Computed values

rhombohedral Ge1 Ni4 Si3 (R3) | r²SCAN | formation energy: -0.29 eV/atom
monoclinic Cs1 Ga1 Te2 (C2/c) | GGA-PBE | formation energy: -0.75 eV/atom
α-niobium subcarbide (Pnma) | PET-MAD-S 1.6 (machine-learned potential) | formation energy: -0.62 eV/atom [experimental value: Nb2C (phase not stated): formation enthalpy = -195 kJ/mol (298 K)]
Sn2PtS3Se3 (Cm) | rVV10 | formation energy: -0.40 eV/atom
trigonal Au2 Cu1 Sn3 (P-3m1) | GGA-PBEsol | formation energy: -0.18 eV/atom
monoclinic Pb8 S1 Se3 Te4 (C2/m) | GGA-PBEsol | formation energy: -0.45 eV/atom
trigonal C1 Ru1 Ti1 V1 (P-3m1) | r²SCAN | formation energy: -0.57 eV/atom
trigonal Al2 Ca1 Ge2 (P-3m1) | GGA-PBE | formation energy: -0.39 eV/atom
monoclinic Al1 In2 N5 Sc2 (C2/m) | GGA-PBE (remark: doubtful: it includes the strain energy of another functional's geometry) | formation energy: -0.97 eV/atom
cubic In1 Li1 O6 W2 (Fm-3m) | GGA-PBEsol | formation energy: -1.86 eV/atom
rhombohedral C2 Mo1 V1 (R-3m) | vdW-DF-cx (remark: doubtful: it includes the strain energy of another functional's geometry) | formation energy: -0.30 eV/atom
orthorhombic Ge1 O4 Sn1 (Cmmm) | PBE+D3 (remark: doubtful: it includes the strain energy of another functional's geometry) | formation energy: -1.64 eV/atom
orthorhombic Cs2 Ni3 Se4 (Fmmm) | SevenNet-0 (machine-learned potential) | formation energy: -0.66 eV/atom
S1 Se1 Sn1 Te2 Zr1, atomically thin sheet | SevenNet-l3i5 (machine-learned potential) | formation energy: -0.67 eV/atom
Ga2TeSe (R3m), sheet, 1 layer | PBEsol+D3 (remark: doubtful: it includes the strain energy of another functional's geometry) | formation energy: -0.36 eV/atom
monoclinic As1 Li1 Se2 (C2/m) | PET-MAD-S 1.6 (machine-learned potential) | formation energy: -0.63 eV/atom
monoclinic Hf3 Se8 Zr1 (P2/m), atomically thin sheet, 1-layer slab | PBE+D3(BJ) | formation energy: -1.23 eV/atom
monoclinic S11 Sb8 Se1 (Pm) | PBE+D3(BJ) | formation energy: -0.37 eV/atom
orthorhombic silicon dioxide (C2221) | DFT-LDA | formation energy: -3.14 eV/atom [experimental value: SiO2 (amorphous, vitreous): formation enthalpy = -903.49 kJ/mol (298 K)]
monoclinic Au2 Ge1 Na2 Pb1 (Cm) | DFT-LDA (remark: doubtful: it includes the strain energy of another functional's geometry) | formation energy: -0.21 eV/atom
Cd2HgS2Te (P3m1) | SCAN (remark: doubtful: it includes the strain energy of another functional's geometry) | formation energy: -0.43 eV/atom
orthorhombic Ag2 Sr1 (Imma) | GGA-PBE (remark: doubtful: it includes the strain energy of another functional's geometry) | formation energy: -0.31 eV/atom
monoclinic As2 Ga4 In3 P5 (Cm) | GGA-PBE | formation energy: -0.31 eV/atom
rhombohedral Br2 Cd1 P2 Y2 (R3m) | GGA-PBE | formation energy: -1.17 eV/atom